La₃LiSiS₇ in #173 was studied in HSE06, where its calculated minimum direct band gap equals 2.94 eV and its calculated Eg (with SOC) equals 2.77 eV.